[DFT (LDA)] monoclinic ZrTa5B6 (space group #12), biaxial ε∥ = +2%, (001) plane: electronic density of states near the Fermi level (within about 0.4 eV) = 0.217 states/eV per atom
[optB88-vdW] hexagonal Ca5Ir3S12 (space group #189), -0.8% uniaxial strain parallel to [1-100]: electronic density of states near the Fermi level (within about 0.4 eV) = 0.671 states/eV per atom
[DFT (PBEsol)] IrO3 (space group R-3c): electronic density of states near the Fermi level (within about 0.4 eV) = 0.550 states/eV per atom
[DFT (PBEsol)] Y2Mo2O7 (space group Fd-3m), +2% biaxial strain in the (001) plane, other dimensions held: electronic density of states near the Fermi level (within about 0.4 eV) = 0.307 states/eV per atom, DOS spin polarization near EF = 86.41 %, highest spin moment of any atom = 1.697 μB, E(ε) − E(0) = 12.60 meV/atom, ⟨σ∥⟩ (tension positive) = 8.419 GPa
[DFT (PBEsol)] orthorhombic Au3NbTe4 (space group #44): electronic density of states near the Fermi level (within about 0.4 eV) = 0.368 states/eV per atom, relative energy vs. P-43m ordering = 141.2 meV/atom
[MS1] Sr4In2Au6Sn3Ge5 (space group Fmm2): electronic density of states near the Fermi level (within about 0.4 eV) = 0.281 states/eV per atom
[DFT (r2SCAN)] Ti5Pb3 (space group P63/mcm), +2.4% uniaxial strain along [0001]: electronic density of states near the Fermi level (within about 0.4 eV) = 0.984 states/eV per atom, E(ε) − E(0) = 5.890 meV/atom, uniaxial tensile stress (negative in compression) = 4.190 GPa
[DFT (LDA)] monoclinic W5Mo7 (space group #10), biaxial ε∥ = -2%, (001) plane (remark: doubtful): electronic density of states near the Fermi level (within about 0.4 eV) = 0.576 states/eV per atom
[DFT (PBEsol)] trigonal ordered PbGe0.25Si1.75 (space group #156), under 4 GPa: electronic density of states near the Fermi level (within about 0.4 eV) = 0.429 states/eV per atom
[hybrid DFT (HSE06)] trigonal Sn3Mn3Se2Te4 (space group #156): electronic density of states near the Fermi level (within about 0.4 eV) = 0.184 states/eV per atom, DOS spin polarization near EF = 13.49 %, highest spin moment of any atom = 4.489 μB
[DFT (r2SCAN)] tetragonal CoNiGa2 (space group #123), ordered, space group P4/mmm, 33% unlike pairs (remark: doubtful: the cells may be in different spin or electronic states, so their differences needn't come from the stated change): electronic density of states near the Fermi level (within about 0.4 eV) = 0.447 states/eV per atom, E_rel (reference: P4/mmm ordering, 11% unlike pairs) = 13.91 meV/atom
[r2SCAN+SOC] La2BiTe (space group Pmmm): electronic density of states near the Fermi level (within about 0.4 eV) = 0.525 states/eV per atom, relative energy vs. I41/amd ordering = 0.431 meV/atom